{"compound": "r-BN", "space_group": "R3m", "system": "neutral H interstitial, 50-atom cell", "method": "LDA", "remark": "doubtful", "total magnetization of the cell [Bohr magnetons]": 0.000, "maximum local spin moment [Bohr magnetons]": 0.000}
{"compound": "monoclinic CsC2O2", "space_group": "#12", "system": "B atom occupying a C lattice site, site fraction 1/16", "method": "LDA", "total magnetization of the cell [Bohr magnetons]": 1, "maximum local spin moment [Bohr magnetons]": 0.125}
{"compound": "cubic MgTiF6", "space_group": "#225", "system": "In atom occupying a Mg lattice site, site fraction 1/4", "method": "WC", "total magnetization of the cell [Bohr magnetons]": 1, "maximum local spin moment [Bohr magnetons]": 0.286}
{"compound": "orthorhombic CaZrO3", "system": "Au atom occupying a Zr lattice site, site fraction 1/8", "method": "GGA-PBEsol", "remark": "doubtful", "total magnetization of the cell [Bohr magnetons]": 0.111, "maximum local spin moment [Bohr magnetons]": 0.044}
{"compound": "åkermanite-type Ba2CoGe2O7", "system": "neutral interstitial H atom, supercell size: 24 atoms", "method": "vdW-DF2", "total magnetization of the cell [Bohr magnetons]": 5, "maximum local spin moment [Bohr magnetons]": 2.519}
{"compound": "CaAgRhH6", "space_group": "F-43m", "system": "Mn substituting for Rh, 1 in 4", "method": "SCAN", "total magnetization of the cell [Bohr magnetons]": 2, "maximum local spin moment [Bohr magnetons]": 2.108}
{"compound": "tetragonal ZnBr2", "space_group": "#137", "system": "Bi atom occupying a Zn lattice site, site fraction 1/8", "method": "r2SCAN+D3(BJ)", "total magnetization of the cell [Bohr magnetons]": 1, "maximum local spin moment [Bohr magnetons]": 0.428}
{"compound": "trigonal Cd3Zn3Se2Te4", "space_group": "#156", "system": "Mn atom occupying a Zn lattice site (site 2 of 3), site fraction 1/9", "method": "r²SCAN", "total magnetization of the cell [Bohr magnetons]": 5, "maximum local spin moment [Bohr magnetons]": 4.491}
{"compound": "α-V2O5", "space_group": "Pmmn", "system": "Ir substituting for V, 1 in 8", "method": "r2SCAN+rVV10", "total magnetization of the cell [Bohr magnetons]": 2, "maximum local spin moment [Bohr magnetons]": 0.759}
{"compound": "Sr2ZnAsBi", "space_group": "P21/m", "system": "neutral Zn-on-Bi antisite, 30-atom cell", "method": "HSE06", "remark": "doubtful: a hybrid seldom loses a moment, so this one has probably kept a false state from its start", "total magnetization of the cell [Bohr magnetons]": 0.000, "maximum local spin moment [Bohr magnetons]": 0.000}
{"compound": "chalcopyrite CuBS2", "system": "Pb atom occupying a Cu lattice site, 10% Pb-doped", "method": "r²SCAN", "remark": "doubtful", "total magnetization of the cell [Bohr magnetons]": 0.287, "maximum local spin moment [Bohr magnetons]": 0.035}
{"compound": "cubic HoOH", "space_group": "#216", "system": "N atom occupying an O lattice site, 25% N-doped", "method": "WC", "total magnetization of the cell [Bohr magnetons]": 17, "maximum local spin moment [Bohr magnetons]": 3.940}
{"compound": "stannite Cu2ZnGeSe4", "space_group": "I-42m", "system": "Mn substituting for Zn, 1 in 4", "method": "r2SCAN+rVV10", "total magnetization of the cell [Bohr magnetons]": 5, "maximum local spin moment [Bohr magnetons]": 4.355}
{"compound": "rhombohedral RbAlSbH", "space_group": "#160", "system": "neutral Sb monovacancy, supercell size: 32 atoms", "method": "r²SCAN", "remark": "doubtful: the moment doesn't fit the electron count, so bands are partly filled on this k-mesh", "total magnetization of the cell [Bohr magnetons]": 0.556, "maximum local spin moment [Bohr magnetons]": 0.017}
{"compound": "tetragonal ordered AlAs0.75Sb0.25", "space_group": "#121", "system": "Sn atom occupying a Sb lattice site, site fraction 1/4", "method": "r2SCAN+D3(BJ)", "remark": "doubtful", "total magnetization of the cell [Bohr magnetons]": 0.333, "maximum local spin moment [Bohr magnetons]": 0.093}
{"compound": "BaMgLaRuO6", "space_group": "I-4", "system": "Rb substituting for Ba, 1 in 4", "method": "r²SCAN", "remark": "not the ground state", "total magnetization of the cell [Bohr magnetons]": 11, "maximum local spin moment [Bohr magnetons]": 1.587}
{"compound": "trigonal ordered In0.875Ga0.125Se", "space_group": "#156", "system": "neutral In-on-Se antisite (site 7 of 8), supercell size: 48 atoms", "method": "rVV10", "remark": "doubtful", "total magnetization of the cell [Bohr magnetons]": 0.327, "maximum local spin moment [Bohr magnetons]": 0.038}
{"compound": "hexagonal CsRbLa2O4", "space_group": "#187", "system": "neutral O monovacancy (site 1 of 2), supercell size: 32 atoms", "method": "r²SCAN", "total magnetization of the cell [Bohr magnetons]": 0.000, "maximum local spin moment [Bohr magnetons]": 0.000}
{"compound": "α-AgGaO2", "system": "Se atom occupying an Ag lattice site, site fraction 1/7", "method": "TM", "remark": "doubtful", "total magnetization of the cell [Bohr magnetons]": 0.259, "maximum local spin moment [Bohr magnetons]": 0.059}
{"compound": "rhombohedral Na3InCl6", "space_group": "#148", "system": "Se atom occupying a Cl lattice site, site fraction 1/18", "method": "AM05", "total magnetization of the cell [Bohr magnetons]": 1, "maximum local spin moment [Bohr magnetons]": 0.514}
{"compound": "triclinic Nb3Ni5Sb5", "space_group": "#1", "system": "Mn atom occupying a Nb lattice site (site 1 of 2), site fraction 1/6", "method": "LDA", "remark": "doubtful: the moment doesn't fit the electron count, so bands are partly filled on this k-mesh", "total magnetization of the cell [Bohr magnetons]": 2.12, "maximum local spin moment [Bohr magnetons]": 3.297}
{"compound": "NaBe4As3", "space_group": "R-3m", "system": "neutral As vacancy (4-fold site), 32-atom cell", "method": "PBEsol+D3(BJ)", "total magnetization of the cell [Bohr magnetons]": 1, "maximum local spin moment [Bohr magnetons]": 0.068}
{"compound": "trigonal Cs3As2Cl9", "space_group": "#164", "system": "Ba atom occupying a Cs lattice site (site 2 of 2), site fraction 1/6", "method": "LDA", "total magnetization of the cell [Bohr magnetons]": 1, "maximum local spin moment [Bohr magnetons]": 0.633}
{"compound": "tetragonal NpOSe", "space_group": "#129", "system": "Sb atom occupying a Se lattice site, site fraction 1/8", "method": "PBEsol+SOC", "total magnetization of the cell [Bohr magnetons]": 20.95, "maximum local spin moment [Bohr magnetons]": 2.834, "largest magnitude of the atomic orbital moment μL [Bohr magnetons]": 2.541}
{"compound": "triclinic Na2BSO4F3", "space_group": "#2", "system": "Pb atom occupying a Na lattice site (next to 3 F and 3 O), site fraction 1/8", "method": "LDA", "total magnetization of the cell [Bohr magnetons]": 1, "maximum local spin moment [Bohr magnetons]": 0.940}
{"compound": "stannite Cu2CdSnTe4", "system": "Fe atom occupying a Cu lattice site, 25% Fe-doped", "method": "optPBE-vdW", "remark": "doubtful: the moment doesn't fit the electron count, so bands are partly filled on this k-mesh", "total magnetization of the cell [Bohr magnetons]": 3.125, "maximum local spin moment [Bohr magnetons]": 2.829}
{"compound": "rhombohedral CaPtF6", "space_group": "#148", "system": "Sb atom occupying a Pt lattice site, site fraction 1/4", "method": "N12", "total magnetization of the cell [Bohr magnetons]": 1, "maximum local spin moment [Bohr magnetons]": 0.284}
{"compound": "orthorhombic Ba2Nb2O7", "space_group": "#36", "system": "Hf atom occupying a Nb lattice site (6-fold site), site fraction 1/8", "method": "LDA", "total magnetization of the cell [Bohr magnetons]": 0.998, "maximum local spin moment [Bohr magnetons]": 0.378}
{"compound": "hexagonal WO3", "space_group": "#191", "system": "Si atom occupying an O lattice site (site 1 of 2), 11.1% Si-doped", "method": "HSE06", "remark": "doubtful", "total magnetization of the cell [Bohr magnetons]": 0.167, "maximum local spin moment [Bohr magnetons]": 0.131}
{"compound": "orthorhombic BeSiN2", "space_group": "#33", "system": "In atom occupying a Si lattice site, site fraction 1/8", "method": "GGA-PBEsol", "remark": "doubtful: the cell isn't fully relaxed", "total magnetization of the cell [Bohr magnetons]": 0.879, "maximum local spin moment [Bohr magnetons]": 0.139}
{"compound": "rhombohedral AgMnSe2", "space_group": "#160", "system": "Ga atom occupying a Mn lattice site, site fraction 1/7", "method": "HSE12s", "remark": "not the ground state", "total magnetization of the cell [Bohr magnetons]": 24, "maximum local spin moment [Bohr magnetons]": 4.345}
{"compound": "orthorhombic Mg2Zn5Te7", "space_group": "#44", "system": "neutral Zn monovacancy (site 2 of 3), supercell size: 28 atoms", "method": "GGA-PBEsol", "remark": "doubtful", "total magnetization of the cell [Bohr magnetons]": 0.450, "maximum local spin moment [Bohr magnetons]": 0.087}